Relaxed structures from a DFT study of Al on Ga's site at the Ga core of the 90° Shockley partial in GaAs (F-43m)

They can include metastable forms and reference structures, such as a clean host or a free molecule. Learned potentials proposed many of the starting structures, and made any amorphous part.

The defect in the dipole's cell (AlAs288Ga287, charge +2), relaxed in r2SCAN:
576
Lattice="19.6274 -19.6999 0.0151 21.968 19.6999 -0.0305 0 0 16.0337" pbc="T T T"
As 15.68 -13.531 0.008
Ga 17.999 -12.707 0.009
As 10.98 -10.257 0.019
As 17.968 -10.248 0.006
Ga 20.287 -9.431 0.004
As 20.322 -6.972 0.004
As 27.201 -6.988 0
Ga 22.64 -6.151 0.001
Ga 29.505 -6.199 0.018
Ga 8.596 -6.127 0.015
Ga 15.701 -6.145 0.001
As 8.511 -3.664 0.017
As 15.824 -3.686 -0.002
As 22.76 -3.69 -0.001
As 29.562 -3.742 0.012
Ga 3.812 -2.873 0.009
Ga 18.185 -2.871 0.002
As 18.521 -0.425 0.002
Ga 1.111 0.423 0.008
As 35.447 2.825 0.001
As 21.141 2.873 -0.006
As 14.353 3 -0.006
Ga 23.474 3.71 -0.008
Ga 37.757 3.712 -0.015
Ga 16.642 3.755 -0.004
As 30.601 6.103 0.028
As 16.709 6.188 0.005
As 23.582 6.164 -0.004
Ga 19.005 6.994 -0.003
Ga 25.913 6.975 0
Ga 32.938 6.954 -0.003
As 12.133 9.414 -0.011
As 19.024 9.439 0.002
As 25.948 9.436 -0.003
Ga 14.431 10.207 0.026
Ga 21.322 10.265 -0.008
Ga 28.274 10.255 0.008
As 21.282 12.72 -0.012
As 28.248 12.721 -0.008
Ga 16.689 13.464 -0.01
Ga 23.586 13.541 -0.015
As 23.475 15.999 -0.025
Ga 18.851 16.798 -0.023
As 3.461 -0.418 0.06
Ga 7.894 0.427 0.06
Ga 30.587 3.617 0.082
As 14.404 12.645 0.068
Ga 31.873 -3.016 0.215
Ga 13.897 0.617 0.248
As 32.432 -0.626 0.723
Ga 11.626 0.618 1.311
As 34.727 -0.618 1.738
Ga 12.175 -6.063 1.947
As 12.232 -3.573 1.857
As 28.787 -0.476 1.946
Ga 24.323 0.429 1.93
As 10.967 2.934 1.898
Ga 8.701 7.016 1.948
As 16.985 -16.815 2.007
Ga 19.287 -15.98 2.011
As 19.17 -13.53 2.009
As 26.043 -13.501 1.989
Ga 14.47 -12.746 2.014
Ga 21.473 -12.708 2.006
As 14.466 -10.263 2.008
As 21.438 -10.255 2.005
As 28.306 -10.255 1.991
Ga 30.615 -9.505 2.002
Ga 9.816 -9.4 2.027
Ga 16.8 -9.435 2.013
Ga 23.739 -9.43 2.006
As 30.605 -7.079 2.008
As 16.84 -6.966 2.018
As 23.767 -6.979 2.004
As 9.828 -6.906 2.014
Ga 19.176 -6.154 2.011
Ga 26.072 -6.173 2.001
As 5.022 -3.676 2.022
As 19.302 -3.692 2.016
As 26.163 -3.716 1.997
Ga 35.106 -3.037 2.007
Ga 21.64 -2.858 2.001
Ga 28.468 -2.933 2.012
Ga 14.671 -2.824 1.982
As 21.966 -0.41 1.981
Ga 17.483 0.428 2.024
Ga 39.28 0.434 1.966
As 4.237 2.875 1.996
As 17.714 2.877 2.002
As 24.635 2.874 1.985
Ga 34.156 3.572 2.006
Ga 20.023 3.705 2
Ga 27.009 3.67 1.995
Ga 6.488 3.763 1.958
Ga 13.212 3.824 1.973
As 27.088 6.138 1.998
As 34.101 6.072 1.993
As 13.269 6.24 2.003
As 20.128 6.158 2.001
Ga 29.436 6.939 2.038
Ga 15.576 6.987 2.01
Ga 22.437 6.989 2
As 15.581 9.421 2.025
As 22.473 9.446 1.999
As 29.462 9.427 2.012
Ga 17.873 10.241 2.007
Ga 24.788 10.268 1.999
As 17.833 12.689 2.006
As 24.761 12.73 1.993
Ga 20.119 13.524 1.994
Ga 27.079 13.56 1.998
As 20.007 15.978 1.982
Ga 22.288 16.814 1.977
As 21.974 19.273 1.978
Ga 32.891 -6.301 2.115
Ga 7.341 -2.813 2.056
As 15.178 -0.405 2.065
Ga 4.637 0.431 2.054
As 31.708 2.77 2.135
As 32.854 -3.871 2.239
As 7.026 -0.355 2.191
Ga 31.032 0.396 2.451
As 11.744 -0.365 3.662
Ga 11.168 -2.768 3.916
As 38.082 -0.43 3.909
Ga 27.642 0.405 3.901
Ga 35.695 0.416 3.875
Ga 9.859 3.811 3.929
As 9.845 6.237 3.946
As 20.44 -16.821 4.014
Ga 22.727 -15.984 4.013
As 15.676 -13.542 4.013
As 22.616 -13.538 4.011
Ga 17.998 -12.716 4.012
Ga 24.906 -12.715 4.006
As 10.981 -10.267 4.025
As 17.971 -10.258 4.012
As 24.864 -10.272 4.008
Ga 27.159 -9.475 3.999
Ga 13.303 -9.394 4.004
Ga 20.289 -9.439 4.01
As 20.326 -6.981 4.009
As 27.157 -7.043 4.005
As 13.323 -6.903 3.984
Ga 29.467 -6.334 4.011
Ga 22.639 -6.153 4.006
Ga 15.68 -6.116 4.019
Ga 8.671 -6.023 4.024
As 29.458 -3.919 4
As 36.238 -3.768 4.03
As 22.756 -3.697 4.003
As 15.774 -3.647 4.029
As 8.692 -3.511 4.025
Ga 3.789 -2.885 4.016
Ga 18.156 -2.853 4.015
Ga 25.072 -2.875 3.998
As 3.459 -0.427 4.015
As 25.341 -0.422 3.971
Ga 1.132 0.428 3.993
Ga 20.864 0.426 4.014
As 28.148 2.828 4.022
As 14.29 2.885 3.962
As 21.151 2.874 4.001
As 35.418 2.857 3.993
As 7.575 2.992 3.984
Ga 16.588 3.696 4.002
Ga 23.486 3.705 3.993
Ga 37.756 3.701 3.975
As 16.683 6.147 4.013
As 23.595 6.166 3.999
Ga 32.94 6.94 4.006
Ga 12.138 7.022 4.004
Ga 18.985 6.967 4.005
Ga 25.926 6.985 4
As 12.128 9.446 4.01
As 19.013 9.417 4.007
As 25.969 9.455 3.999
Ga 14.439 10.196 4.038
Ga 21.312 10.252 4.004
Ga 28.3 10.292 4.008
As 21.274 12.708 3.999
As 28.305 12.778 3.996
Ga 16.69 13.482 4.018
Ga 23.576 13.53 3.994
As 23.459 15.987 3.984
Ga 18.853 16.818 3.978
As 18.507 -0.407 4.064
Ga 14.053 0.423 4.054
Ga 30.57 3.61 4.13
As 30.596 6.095 4.071
As 14.423 12.624 4.078
Ga 31.667 -3.044 4.243
Ga 8.045 0.608 4.252
As 31.151 -0.639 4.77
Ga 10.325 0.615 5.36
As 28.847 -0.623 5.76
As 34.78 -0.482 5.923
Ga 39.252 0.423 5.923
As 10.944 2.934 5.914
As 16.962 -16.823 6.013
Ga 19.272 -15.991 6.016
As 19.16 -13.538 6.019
As 26.044 -13.5 6.023
Ga 14.508 -12.703 6.017
Ga 21.465 -12.718 6.018
As 21.43 -10.264 6.017
As 28.308 -10.256 6.003
As 14.484 -10.235 6.005
Ga 30.61 -9.481 6.031
Ga 9.817 -9.404 6.029
Ga 16.815 -9.425 6.014
Ga 23.731 -9.441 6.01
As 30.604 -7.053 6.039
As 16.852 -6.964 6.009
As 23.754 -6.992 6.012
As 9.828 -6.911 6.027
Ga 19.186 -6.152 6.012
Ga 26.058 -6.202 6.011
Ga 12.172 -6.066 6.008
As 26.124 -3.757 6.01
As 5.003 -3.701 6.012
As 19.31 -3.695 6.008
As 12.225 -3.572 6.001
Ga 28.424 -3.028 5.985
Ga 21.647 -2.864 6.008
Ga 35.079 -2.945 6.016
Ga 7.318 -2.839 6.012
As 21.973 -0.416 6.013
Ga 4.49 0.439 6.037
Ga 24.297 0.44 5.994
As 4.234 2.888 6.005
As 17.695 2.869 6.01
As 24.617 2.883 6.006
Ga 13.236 3.732 5.971
Ga 20.017 3.694 6.003
Ga 26.976 3.697 5.999
Ga 34.236 3.689 6.035
Ga 6.5 3.765 6.017
As 13.257 6.173 5.994
As 20.124 6.151 6.008
As 27.076 6.158 6.011
As 34.155 6.151 6.009
Ga 8.707 7.009 5.967
Ga 15.557 6.967 6.018
Ga 22.437 6.978 6.003
Ga 29.42 6.967 6.047
As 15.575 9.405 6.039
As 22.471 9.437 6.005
As 29.456 9.445 6.02
Ga 17.871 10.224 6.011
Ga 24.787 10.255 6.003
As 17.841 12.669 6.009
As 24.754 12.717 5.997
Ga 20.119 13.529 6
Ga 27.071 13.539 5.995
As 20.008 15.988 5.987
Ga 22.29 16.824 5.987
As 21.981 19.284 5.959
Ga 32.899 -6.29 6.092
Ga 14.636 -2.795 6.055
As 6.791 -0.415 6.099
Ga 17.33 0.428 6.064
As 31.909 2.823 6.149
As 32.867 -3.857 6.171
As 14.928 -0.342 6.19
Ga 32.552 0.442 6.456
As 10.19 -0.401 7.686
Ga 10.83 -2.8 7.919
As 25.499 -0.421 7.935
Ga 27.895 0.418 7.895
Ga 35.933 0.391 7.878
Ga 9.871 3.782 7.933
As 20.435 -16.822 8.021
Ga 22.724 -15.987 8.026
As 15.679 -13.53 8.025
As 22.622 -13.534 8.021
Ga 17.999 -12.708 8.026
Ga 24.903 -12.674 8.015
As 10.98 -10.257 8.037
As 17.968 -10.248 8.023
As 24.878 -10.233 8.016
Ga 13.313 -9.422 8.014
Ga 20.287 -9.432 8.021
Ga 27.181 -9.434 8.007
As 20.323 -6.973 8.021
As 27.201 -6.988 8.016
As 13.352 -6.946 7.992
Ga 22.64 -6.151 8.018
Ga 29.505 -6.2 8.035
Ga 8.6 -6.13 8.032
Ga 15.701 -6.146 8.017
As 36.229 -3.795 8.003
As 8.509 -3.665 8.034
As 15.823 -3.686 8.014
As 22.76 -3.691 8.016
As 29.562 -3.743 8.028
Ga 3.816 -2.873 8.027
Ga 18.184 -2.872 8.018
Ga 25.081 -2.863 8.009
As 18.519 -0.425 8.016
As 38.231 -0.437 7.961
Ga 1.116 0.423 8.023
Ga 20.847 0.427 8
As 35.447 2.825 8.017
As 7.624 2.893 8.002
As 21.14 2.874 8.011
As 28.184 2.856 7.98
As 14.347 3.002 8.011
Ga 23.474 3.71 8.008
Ga 37.757 3.713 8.001
Ga 16.642 3.753 8.012
As 30.601 6.102 8.045
As 9.838 6.211 7.966
As 16.708 6.187 8.022
As 23.582 6.165 8.013
Ga 12.138 6.986 7.997
Ga 19.005 6.993 8.013
Ga 25.913 6.975 8.017
Ga 32.938 6.954 8.014
As 12.133 9.414 8.006
As 19.024 9.439 8.019
As 25.949 9.437 8.014
Ga 14.431 10.207 8.043
Ga 21.322 10.265 8.009
Ga 28.275 10.255 8.025
As 21.283 12.721 8.005
As 28.249 12.723 8.009
Ga 16.689 13.464 8.007
Ga 23.587 13.542 8.002
As 23.477 16 7.992
Ga 18.851 16.798 7.994
As 3.471 -0.417 8.074
Ga 7.894 0.429 8.093
Ga 30.587 3.617 8.099
As 14.404 12.645 8.085
Ga 31.873 -3.016 8.231
Ga 13.896 0.619 8.256
As 32.432 -0.626 8.74
Ga 11.615 0.616 9.366
As 34.727 -0.618 9.755
As 12.234 -3.579 9.879
Ga 24.323 0.428 9.946
As 10.963 2.937 9.921
As 16.985 -16.815 10.024
Ga 19.288 -15.98 10.028
As 19.17 -13.53 10.026
As 26.042 -13.499 10.006
Ga 14.47 -12.746 10.031
Ga 21.473 -12.709 10.024
As 14.466 -10.263 10.025
As 21.438 -10.256 10.022
As 28.306 -10.254 10.007
Ga 30.615 -9.505 10.019
Ga 9.816 -9.4 10.045
Ga 16.8 -9.435 10.03
Ga 23.739 -9.43 10.022
As 30.605 -7.079 10.025
As 16.839 -6.966 10.034
As 23.767 -6.979 10.021
As 9.828 -6.906 10.033
Ga 19.176 -6.154 10.027
Ga 26.072 -6.173 10.017
Ga 12.175 -6.067 9.964
As 5.025 -3.675 10.04
As 19.303 -3.693 10.032
As 26.163 -3.717 10.014
Ga 35.106 -3.037 10.023
Ga 21.64 -2.859 10.017
Ga 28.468 -2.933 10.029
Ga 14.67 -2.826 9.998
As 28.787 -0.476 9.963
As 21.965 -0.41 9.997
Ga 17.481 0.43 10.035
Ga 39.28 0.434 9.98
As 4.236 2.875 10.015
As 17.712 2.878 10.019
As 24.635 2.874 10.001
Ga 34.156 3.572 10.023
Ga 20.022 3.705 10.017
Ga 27.009 3.669 10.012
Ga 6.486 3.766 9.98
Ga 13.211 3.825 9.995
As 27.088 6.138 10.015
As 34.101 6.072 10.01
As 13.268 6.24 10.021
As 20.127 6.158 10.018
Ga 8.7 7.018 9.966
Ga 15.576 6.986 10.028
Ga 22.437 6.989 10.017
As 15.581 9.421 10.042
As 22.473 9.446 10.016
As 29.462 9.427 10.029
Ga 17.873 10.241 10.024
Ga 24.788 10.268 10.016
As 17.833 12.689 10.022
As 24.762 12.73 10.01
Ga 20.119 13.524 10.011
Ga 27.08 13.56 10.016
As 20.007 15.978 9.998
Ga 22.288 16.814 9.994
As 21.975 19.273 9.991
Ga 32.891 -6.301 10.132
Ga 7.345 -2.809 10.078
As 15.174 -0.405 10.08
Ga 4.638 0.431 10.075
Ga 29.436 6.939 10.055
As 7.026 -0.353 10.22
As 31.708 2.77 10.152
As 32.854 -3.871 10.256
Ga 31.032 0.396 10.468
As 11.765 -0.374 11.694
Ga 11.174 -2.773 11.937
As 38.084 -0.429 11.925
Ga 27.642 0.405 11.917
Ga 35.696 0.416 11.891
As 20.438 -16.821 12.031
Ga 22.726 -15.985 12.033
As 15.677 -13.542 12.029
As 22.615 -13.538 12.029
Ga 17.998 -12.716 12.029
Ga 24.905 -12.714 12.024
As 10.981 -10.266 12.042
As 17.971 -10.258 12.029
As 24.863 -10.271 12.024
Ga 27.159 -9.475 12.016
Ga 13.304 -9.395 12.021
Ga 20.289 -9.439 12.027
As 20.326 -6.981 12.026
As 27.157 -7.043 12.022
As 13.323 -6.904 12.002
Ga 29.467 -6.334 12.028
Ga 22.639 -6.153 12.023
Ga 15.679 -6.116 12.035
Ga 8.671 -6.02 12.043
As 29.458 -3.919 12.017
As 36.238 -3.767 12.046
As 22.756 -3.697 12.019
As 15.777 -3.646 12.044
As 8.693 -3.507 12.047
Ga 3.787 -2.885 12.032
Ga 18.157 -2.853 12.031
Ga 25.072 -2.876 12.015
As 3.45 -0.427 12.03
As 25.341 -0.422 11.988
Ga 1.127 0.427 12.008
Ga 20.861 0.426 12.029
As 28.148 2.827 12.039
As 14.29 2.883 11.981
As 21.15 2.874 12.017
As 35.419 2.857 12.009
As 7.572 2.995 12.004
Ga 16.587 3.696 12.021
Ga 23.486 3.705 12.009
Ga 37.756 3.701 11.991
Ga 9.854 3.816 11.952
As 16.683 6.146 12.03
As 9.844 6.241 11.963
As 23.595 6.166 12.015
Ga 32.94 6.94 12.023
Ga 12.137 7.023 12.023
Ga 18.985 6.966 12.022
Ga 25.926 6.985 12.016
As 12.129 9.447 12.027
As 19.013 9.417 12.023
As 25.969 9.456 12.016
Ga 21.311 10.251 12.02
Ga 28.3 10.293 12.025
As 21.274 12.707 12.015
As 28.306 12.779 12.014
Ga 16.69 13.482 12.034
Ga 23.575 13.53 12.011
As 23.458 15.986 12.001
Ga 18.853 16.818 11.995
As 18.502 -0.406 12.078
Ga 14.063 0.419 12.078
Ga 30.57 3.609 12.147
As 30.596 6.095 12.088
Ga 14.44 10.197 12.055
As 14.423 12.625 12.095
Ga 31.667 -3.044 12.26
Ga 8.056 0.611 12.283
As 31.151 -0.639 12.787
Ga 10.319 0.614 13.365
As 28.847 -0.623 13.777
As 34.781 -0.481 13.94
Ga 39.251 0.423 13.94
As 10.943 2.932 13.928
As 16.961 -16.823 14.03
Ga 19.271 -15.991 14.034
As 19.159 -13.538 14.036
As 26.042 -13.499 14.04
Ga 14.508 -12.703 14.034
Ga 21.465 -12.718 14.035
As 21.43 -10.264 14.034
As 28.308 -10.255 14.02
As 14.484 -10.235 14.023
Ga 30.61 -9.481 14.048
Ga 9.817 -9.402 14.045
Ga 16.815 -9.424 14.031
Ga 23.731 -9.441 14.027
As 16.852 -6.963 14.026
As 23.754 -6.992 14.03
As 9.828 -6.909 14.045
Ga 19.185 -6.151 14.028
Ga 26.059 -6.202 14.028
Ga 12.174 -6.063 14.025
As 26.124 -3.756 14.027
As 5.001 -3.702 14.028
As 19.31 -3.694 14.025
As 12.229 -3.569 14.026
Ga 28.424 -3.028 14.002
Ga 21.647 -2.863 14.025
Ga 35.08 -2.945 14.033
Ga 7.31 -2.83 14.033
As 21.97 -0.415 14.029
Ga 24.295 0.44 14.01
As 4.232 2.885 14.023
As 17.697 2.868 14.028
As 24.616 2.883 14.022
Ga 13.234 3.729 13.991
Ga 20.017 3.693 14.02
Ga 26.975 3.697 14.015
Ga 6.495 3.766 14.032
As 13.257 6.171 14.011
As 20.124 6.15 14.025
As 27.076 6.158 14.028
As 34.155 6.151 14.026
Ga 8.705 7.01 13.984
Ga 15.557 6.966 14.035
Ga 22.436 6.978 14.02
As 22.47 9.436 14.022
As 29.457 9.445 14.037
Ga 17.871 10.223 14.028
Ga 24.786 10.255 14.02
As 17.841 12.668 14.026
As 24.753 12.716 14.014
Ga 20.119 13.529 14.017
Ga 27.07 13.539 14.012
As 20.007 15.987 14.003
Ga 22.289 16.823 14.003
As 21.979 19.284 13.976
As 30.604 -7.052 14.055
Ga 32.9 -6.29 14.109
Ga 14.64 -2.796 14.07
As 6.772 -0.41 14.111
Ga 4.48 0.431 14.055
Ga 17.33 0.426 14.084
Ga 34.236 3.689 14.052
Ga 29.42 6.968 14.064
As 15.575 9.405 14.056
As 32.867 -3.857 14.188
As 14.935 -0.343 14.213
As 31.91 2.823 14.166
Ga 32.553 0.442 14.473
As 10.178 -0.401 15.68
Al 10.825 -2.787 15.937
Ga 27.894 0.418 15.912
Ga 35.933 0.391 15.895
Ga 9.87 3.782 15.946
As 20.434 -16.823 16.039
Ga 22.722 -15.988 16.04
As 22.622 -13.534 16.038
Ga 24.903 -12.674 16.032
As 24.878 -10.233 16.033
Ga 13.312 -9.42 16.031
Ga 27.181 -9.434 16.024
As 13.353 -6.945 16.009
As 36.229 -3.795 16.02
Ga 25.08 -2.862 16.026
As 25.498 -0.42 15.951
As 38.232 -0.437 15.979
Ga 20.847 0.427 16.018
As 7.624 2.893 16.014
As 28.184 2.856 15.997
As 9.839 6.211 15.982
Ga 12.138 6.985 16.012
